HISS predicts that a Si-site vacancy with 3 H atoms added, near the interface of SiO2 on (001) Si0.75Ge0.25 strained to Si (Si0.75Ge0.25 side of interface 1, d = 3.5 Å) (remark: one site in one model; a nearby site is lower; a lower state of another sort isn't counted; includes a wider rearrangement of the stack; not checked against measurements) has a passivation reaction energy (negative if exothermic) exchanging atoms with H2 molecules (Fermi level at mid-gap of Si0.75Ge0.25) of -2.74 eV.
HISS gives substitutional B on the C site with added H near the SiO2/4H-SiC{0001} interface (in the 4H-SiC, 3.8 Å away from interface 1 with SiO2, Si face (0001)) (remark: one site in one model; not checked against measurements) a passivation reaction energy (negative if exothermic) exchanging atoms with H2 molecules (Fermi level at mid-gap of 4H-SiC) of 0.42 eV.
HISS gives a V_O–2H complex near the Al2O3/GaN(0001) interface (Al2O3/GaN interface #1 (Ga-polar, (0001)), 4.8 Å on the amorphous Al2O3 side) (remark: one site in one model; a lower state of another sort isn't counted; a lower structure may be missing; not checked against measurements) a passivation reaction energy (negative if exothermic) exchanging atoms with H2 molecules (Fermi level at mid-gap of GaN) of -1.57 eV.
r²SCAN gives an O vacancy with added H near the interface of amorphous HfO2 on amorphous Al2O3 (0.1 Å into the amorphous Al2O3 from interface 1) (remark: one site in one model; a lower structure may be missing; the passivant doesn't stay bonded at the defect; its depth differs with its charge; not checked against measurements) a passivation reaction energy (negative if exothermic) exchanging atoms with H2 molecules (Fermi level at mid-gap of amorphous HfO2) of -0.27 eV.
HISS predicts that Fe on Ga's site with added H near the interface of Si3N4 on the polar faces of GaN (3.2 Å into the GaN from its (0001) gallium-face interface with Si3N4 (interface 1)) (remark: one site in one model; its depth differs with its charge; not checked against measurements) has a passivation reaction energy (negative if exothermic) exchanging atoms with H2 molecules (Fermi level at mid-gap of GaN) of -0.57 eV.
r²SCAN predicts that S on Si's site with added H near the interface of pseudomorphic Si0.75Ge0.25 on Si(001) (z = 3.4 Å into Si, with z = 0 at interface 1) (remark: one site in one model; not checked against measurements) has a passivation reaction energy (negative if exothermic) exchanging atoms with H2 molecules (Fermi level at mid-gap of Si0.75Ge0.25) of -0.18 eV.
HISS predicts that an O vacancy with added H near the interface of monoclinic HfO2(001) on amorphous SiO2 (0.8 Å from interface 2 in m-HfO2) (remark: one site in one model; the defect moves or rebonds away from this site; the passivant doesn't stay bonded at the defect; includes a wider rearrangement of the stack; its depth differs with its charge; not checked against measurements) has a passivation reaction energy (negative if exothermic) exchanging atoms with H2 molecules (Fermi level at mid-gap of monoclinic HfO2) of -0.38 eV.
r²SCAN predicts that C substituting for O together with added H near the amorphous SiO2/amorphous InGaZnO4 interface (structural model 2) (3.7 Å from interface 1 on the amorphous InGaZnO4 side) (remark: one site in one model; includes a wider rearrangement of the stack; an unsure charge correction; the passivant doesn't stay bonded at the defect; its depth differs with its charge; not checked against measurements) has a passivation reaction energy (negative if exothermic) exchanging atoms with H2 molecules (Fermi level at mid-gap of amorphous InGaZnO4) of -0.74 eV.